DFT results

InGaZnO4 (amorphous, 6.9 surface OH per nm²), C atom (in C3H8AlO2; bonded to H, O and 2 C) of the adsorbed product of the step O-AlMe(OiPr)* + H2O → O-Al(OH)(OiPr)* + CH4 (earlier: AlMe2(OiPr) monomer binds at O-H and loses Me as CH4), 0.86 nm⁻² coverage by HSE06 ΔSCF on r2SCAN+rVV10 geometries (remark: its lab check passed, but had no case like this; one small patch, and a learned potential made the glass; the surface is metastable, as it has a lower form; the product may have lower forms) → BE(C 1s) relative to E_vac of the surface prior to adsorption (single-line experimental calibration) 291.58 eV
cluster of 6 Sb atoms on α-cristobalite SiO2(101) with 4.9 surface F per nm², most stable structure located, not reacted with the substrate by DFT-PBEsol (remark: the same calculation in r2SCAN+rVV10 missed its lab check) → energy gain per atom on clustering of isolated adatoms (positive if clustering is favorable) 2.57 eV, E_(N−1) + E1 − EN (adsorbed clusters and isolated adatom) 3.14 eV, per-atom atomisation energy of the adsorbed cluster into gas-phase atoms, leaving the clean slab 2.59 eV, binding energy relative to separate adsorbed clusters of 4 and 2 atoms (positive if bound) 1.45 eV, binding energy relative to separate adsorbed clusters of 3 and 3 atoms (positive if bound) 3.19 eV